Calculated properties

ωB97M-V/C-PCM//B3LYP-D4 run on aqueous oxidation of the Si-Si bond of SiH2-SiH2 in the ring SiH2(SiH2)4 (a cluster model of amorphous silicon) by peracetic acid, 3 further explicit waters, etchant at 1 mol/L, multistep oxidation (remark: this method missed its lab check) finished: free energy of the pre-reaction complex with respect to the isolated reactants at 25 °C = 26.7 kJ mol⁻¹, free energy of the adduct intermediate relative to the isolated reactants at 25 °C = 106.0 kJ mol⁻¹, TS2 free energy relative to the sum of the isolated reactants (Si-O forms as Si-Si and O-O break with H transfer, T = 25 °C) = 119.2 kJ mol⁻¹, G_rel of the product complex (25 °C, reference: infinitely separated reactants) = -463.2 kJ mol⁻¹
ωB97M-V//ωB97X-D3(BJ) run on the gas-phase dissociative ionization e⁻ + PtCpMe3 → PtCpMe2⁺ + CH3 + 2 e⁻ (remark: not checked against measurements) finished: reaction threshold energy from thermochemistry at 0 K = 9.20 eV
GGA-PBEsol run on wurtzite AlN with Zn on 16.7% of the cation sites and Ti on 16.7% of the cation sites, (0001) film at -2% biaxial strain, one quasi-random Al32Zn8Ti8N48 cell, lowest unconstrained path found for polarization reversal in 48 formula units (remark: not checked against measurements) finished: transition-state energy for polarization switching, relative to the initial polar state = 90.0 meV per formula unit
HSE06 ΔSCF on HSE06+D3(BJ) geometries run on a-HfO2-coated WSe2 monolayer, O atom (bonded to 1 Hf at 1.78 Å; 0.0 Å from the defect's centre; 1.0 Å into the amorphous HfO2 from the interface) at an O dangling bond (backed by one Hf) (charge -1; 1.0 Å into the amorphous HfO2 from the interface) in a stack (remark: atoms' shifts narrowly missed their lab check; one small model of the interface) finished: ΔEB(O 1s) referenced to the average line position inside the a-HfO2 layer without the defect = -2.88 eV
harmonic transition-state theory on optB88-vdW//rev-vdW-DF2 run on surface reaction CH3CH(CH3)OH_ads → CH3CH(CH3)O_ads + H_ads on Mo(110) with 10.7 × 10¹⁴ cm⁻² of preadsorbed F, 1.12 nm² cell (remark: the same calculation in rev-vdW-DF2 missed its lab check on clean surfaces' barriers; the layer has a lower arrangement that the search missed; the barrier may be too high, as the path starts above the reactants' lowest state; may be too fast, as any rise to the separated fragments isn't counted) finished: log10 k_fwd (s⁻¹) at 200 °C = 5.3, log10 k_fwd (s⁻¹) at 300 °C = 6.6, log10 k_fwd (s⁻¹) at 400 °C = 7.6
DFT-LDA run on wurtzite Al0.75Sc0.25N alloyed with Mg and Hf at 2.08% and 2.08% of the cation sites, respectively, stress-free, one quasi-random Al34Sc12HfMgN48 cell, uniform polarization reversal through the layered hexagonal structure (remark: the same calculation in r2SCAN+rVV10 missed its lab check; real films switch at far lower fields) finished: intrinsic Ec from the steepest slope of the path (forward) = 11.8 MV/cm, intrinsic Ec from the steepest slope of the path (backward) = 10.9 MV/cm
r²SCAN run on hexagonal TaN in P-6m2, iron diffusing interstitially (remark: not checked against measurements; a lower path may be missing) finished: activation energy for migration within the (001) plane = 3.92 eV, upper bound on the 3D migration barrier = 4.11 eV, transition-state solution energy of Fe, highest saddle, vs. elemental bulk Fe = 11.43 eV
HSE run on m-ZrO2, Ru_Zr, charge 0, spin 1, about C1 symmetry, nucleus: Ru with 6 O at 1.89 to 2.17 Å, part of the defect and with the most spin (remark: not checked against measurements) finished: quadrupolar coupling constant of ruthenium-101 = 182 MHz, electric field gradient asymmetry parameter = 0.37
GGA-PBEsol run on NiAl in Pm-3m, randomly placed Ru atoms on Ni sites, 2.8 per 100 lattice sites, or 6% of the Ni sites finished: root mean square deviation (RMSD) of atomic positions from the lattice sites = 0.03 Å, greatest principal strain in any simulation cell with respect to the perfect crystal of equal volume, uncertain by ≤2 points = 0.2 %
rev-vdW-DF2//r2SCAN+rVV10 run on otherwise H-covered AlN(0001), reaction H2(g) + C2H5* → H* + C2H6(g) (exchange with a surface group; the molecule's H atom bonds to the surface group's C atom, and the rest of the molecule stays on the surface) at a surface Al atom, H on three top atoms in four, a neighbouring Al bears H, 1.00 nm² cell (remark: not checked against measurements; a higher saddle may lie on the way) finished: Ea from the adsorbed state = 0.83 eV, ETS − E(separated reactants) = 0.51 eV
r2SCAN on HSE06 geometries run on corundum (Al2O3), Mg_Al–N_O complex, charge -1, spin 1/2, about C1 symmetry finished: integrated spin density summed over all Al sites = 0.00 electrons, integrated spin density summed over all Mg sites = 0.02 electrons, integrated spin density summed over all N sites = 0.83 electrons, integrated spin density summed over all O sites = 0.15 electrons
PBEsol at r2SCAN's lattice run on MgO, B_Mg–V_O complex, charge +1, Cs symmetry, local vibrational mode: the 2nd highest of 2 (remark: its lab check passed, but had no case like this) finished: harm. freq. = 926 cm^-1
DD-RSH-CAM run on cubic ordered Mg0.75Cd0.25Te in P-43m, Pb_Cd, an ordered alloy finished: highest stable charge state = 2 e, q_min (lowest stable charge state) = 0.00 e
LAK ΔSCF on r2SCAN geometries run on a-In–Ga–Zn–O with cation ratio In:Ga:Zn = 2:1:3, Ga atom (with a share of the trapped electrons; neighbours O at 1.83, 1.94 and 1.98 Å; nearest metal In at 2.72 Å; 3.02 Å from the defect) at an O vacancy (charge 0; the missing O was bonded to 2 In, 1 Ga and 1 Zn; nearest metals In at 2.3 Å, In at 2.4 Å, Zn at 2.5 Å, Ga at 3.0 Å and Zn at 3.2 Å) (remark: not checked against measurements; a learned potential made the glass) finished: Ga 2p chemical shift in binding energy, referenced to the average of all Ga sites in the defect-free film = -0.40 eV
r2SCAN on HSE06 geometries run on GaN, As_N–Mn_Ga complex, charge 0, spin 2, about C3v symmetry finished: integrated spin density summed over all As sites = -0.15 electrons, integrated spin density summed over all Ga sites = 0.10 electrons, integrated spin density summed over all Mn sites = 3.79 electrons, integrated spin density summed over all N sites = 0.26 electrons
r2SCAN-D4//ωB97X-D3(BJ) run on the reactant complex of the gas-phase abstraction Ti(N(CH3)2)2Cl2 + CH3 → Ti(N(CH3)2)2Cl + CH3Cl, doublet (remark: not checked against measurements) finished: enthalpy relative to the separated reactants at 298 K = -5.5 kJ mol⁻¹
GGA-PBEsol run on β-Si3N4(0001) with NH2 and NH coverages of 6.0 and 6.0 nm⁻², band of the scissor of NH2 bonded to Si (2 modes per cell) at the reacting site after the step N-H* + RuCp2 → N-Ru(C5H5)* + CpH, 1.5 nm² cell (remark: not checked against measurements; the product may have lower forms; rough, from few k-points) finished: in-plane IR intensity per cell (x + y) = 3.5 km/mol
rev-vdW-DF2 run on amorphous SiO2 with 4.1 OH per nm², band of the O-H stretch of hydrogen-bonded OH bonded to Si (the higher in wavenumber of 2 such; one mode per cell) at the reacting site before the step O-H* + Si(nPr)(OMe)3 → O-Si(OMe)3* + C3H8, 1.5 nm² cell (remark: such values missed their lab check in r2SCAN+rVV10; one small patch, and a learned potential made the glass) finished: harm. freq. = 3445 cm^-1
r2SCAN+rVV10 run on XeF2 adsorbate on the clean (100) surface of copper, coverage 0.99 per nm², reacted: split into Xe (on Cu) and 2 × F (on Cu), 2 Xe-F bonds opened (remark: this method missed its lab check) finished: reactive adsorption energy from the gas (negative if exothermic) = -5.55 eV
HSE run on a Ge vacancy near the interface of Al2O3 on Ge(001), 0.6 Å into the Ge from interface 1, the upper (001) face of Ge against Al2O3, at a site bonded to 2 Ge + 2 O (remark: one site in one model) finished: net spin moment, q = -2 = 0.00 μB, shortest O-Ge internuclear distance across the vacancy with the defect in charge state -2 = 1.75 Å
PBEsol ΔSCF on HSE06 geometries run on amorphous HfO2 on amorphous InGaZn4O7, O atom (bonded to 1 Ga at 1.97 Å, 2 Zn at 1.98 to 2.06 Å and 1 In at 2.14 Å; 2.6 Å from the defect's centre; 3.5 Å into the amorphous InGaZn4O7 from the interface) at an O vacancy (charge 0; 2.7 Å into the amorphous InGaZn4O7 from the interface) in a stack (remark: atoms' shifts narrowly missed their lab check; one small model of the interface) finished: defect-induced shift in the O 1s binding energy of the same atom = -0.28 eV, initial-state term of ΔEB(O 1s) relative to the same atom in the defect-free model = -0.02 eV, final-state relaxation contribution to the O 1s BE shift vs. the same atom with no defect = -0.26 eV
optB88-vdW//rev-vdW-DF2 run on the reaction IrF6* → IrF5* + F* on Ir(211) precovered with 7.3 CO per nm², 1.09 nm² cell (remark: the same calculation in rev-vdW-DF2 missed its lab check on clean surfaces' barriers; the layer has a lower arrangement that the search missed; the barrier may be too high, as the path starts above the reactants' lowest state; the layer rearranges into a higher form than its reference, and a lower one may exist; any barrier to entering the layer is left out) finished: ETS − E(gas-phase reactant) = -2.15 eV
transition-state theory on RPBE with PBEsol's prefactor run on a single Ag adatom at an A step (with a square microfacet) of Pt(111) (remark: the same calculation in r2SCAN+rVV10 missed its lab check on barriers; only a scale, as the barrier is under 3 kT) finished: k_terrace per path for hopping (T = 100 °C) = 7.8e+10 s⁻¹, k_terrace per path for hopping (T = 250 °C) = 1.8e+11 s⁻¹, k_terrace per path for hopping (T = 400 °C) = 2.9e+11 s⁻¹
r2SCAN+rVV10 run on Ge/Ce co-substituted Pca2₁ Hf0.5Zr0.5O2 (Ge on 6.25% of cation sites, Ce on 6.25% of cation sites), stress-free, one quasi-random Hf14Zr14Ge2Ce2O64 cell, single domain, axis 1 the long one and 3 along the polarization as counted from fluorite (remark: not checked against measurements) finished: C44 = 77 GPa, C55 = 62 GPa, C66 = 100 GPa
ωB97M-V/SMD//B3LYP-D4 run on the aqueous cleavage of the Si-Si bond of SiH2(OH)-SiH3 (a cluster model of silicon) by HF2⁻ with NH4⁺, 3 further explicit waters, etchant at 1 mol/L, its parts already together, an alternative to the lowest path found, associative path (remark: this method missed its lab check) finished: largest free energy barrier at 25 °C measured from the reactants or any preceding minimum = 76.8 kJ mol⁻¹
binary-encounter-Bethe (BEB) theory on G0W0 levels//ωB97X-D3(BJ) run on gaseous AlMe3(PH3), name: trimethyl(phosphine)aluminium (remark: not checked against measurements) finished: σ_ion (total, electron impact, 70 eV) = 18.7 Å², σ_ion (total, electron impact, 100 eV) = 17.6 Å², σ_ion (total, electron impact, 200 eV) = 13.3 Å², σ_ion (total, electron impact, 500 eV) = 7.50 Å², σ_ion (total, electron impact, 1000 eV) = 4.47 Å²
r2SCAN+rVV10 run on shorted parallel-plate capacitor made of (0001)-oriented WZ Al0.67Sc0.33N and (111)-oriented, titanium-terminated TiN electrodes, 8 cation planes thick, ordered alloy with zigzag chains of the rarer cation, rock-salt TiN strained to fit the film, abrupt single-domain model, with Pt in place of the metal of the electrode's first plane at its top interface, at the bottom electrode (remark: this method missed its lab check; the electrode is strained by up to 5.6%; an electrode reconstructed; includes any change in the interface's bonding) finished: n-type SBH difference between polarization states (away from minus toward the electrode) = -1.04 eV, λ_eff = -0.041 Å
r2SCAN ΔSCF on r2SCAN+rVV10 geometries run on bare zinc-blende ZnS(110), C atom (bonded to 2 H, C and S) of intact adsorbed EtSH, coverage 0.82 per nm² (remark: not checked against measurements) finished: C 1s core-level shift vs. C bonded to 2 H, C and S in gas-phase EtSH = -0.42 eV, initial-state part of the C 1s shift (relative to C bonded to 2 H, C and S in gaseous EtSH) = 1.08 eV, final-state (screening) part of the C 1s shift (relative to C bonded to 2 H, C and S in gaseous EtSH) = -1.50 eV
HSE06 ΔSCF on r2SCAN geometries run on ordered Hf0.5Zr0.5O2 in Pc, C_O–Ta_Hf complex, polar orthorhombic phase, Hf and Zr in alternate (001) planes, charge -1, on the O site with 2 Hf at 2.12 to 2.24 Å and 2 Zr at 2.15 to 2.26 Å, atom: C with 1 Ta at 1.94 Å, 2 Zr at 2.15 to 2.22 Å and 1 Hf at 2.22 Å, part of the defect (remark: such values missed their lab check) finished: C 1s core-level binding energy shift relative to substitutional C on the O site in charge state -2 = 0.71 eV
r²SCAN run on 3C-SiC (F-43m) with Mg on 1.56% of the C sites (7.6×10²⁰ cm⁻³), periodic array of neutral dopants, at the undoped r2SCAN lattice, site symmetry 3m, no spin-orbit coupling (remark: not checked against measurements; another form is close in energy, and other methods may prefer it; one dopant per cell can't show mixed charge states) finished: number of free charge carriers in the host bands per impurity atom = 0.00
HSE06 on r2SCAN geometries run on a-In–Ga–Zn–O with cation ratio In:Ga:Zn = 1:2:1, O atom (bonded to 1 In and 2 Ga; 3.30 Å from the defect) at an O vacancy with one H 3.5 Å away (charge -1; as H on metal; the missing O was bonded to 1 In and 2 Ga; the metals nearest to the vacant site are In at 1.5 Å, Ga at 1.7 Å, In at 2.6 Å, Ga at 2.9 Å and Ga at 3.2 Å) (remark: such values missed their lab check; a learned potential made the glass; metals trap two of the electrons, and in HSE06 such forms are almost never as stable as charge +1) finished: C_Q (e²qQ/h) of ¹⁷O = 5.98 MHz
RPBE run on yttrium at the (10-12)[1-210] symmetric tilt grain boundary in hcp ruthenium, one solute atom per 0.69 nm² (remark: only its sign in r2SCAN was checked against measurements) finished: Rice-Wang strengthening energy per solute atom (positive = strengthening, negative = embrittling), solute in its most stable site on either fracture surface = -2.17 eV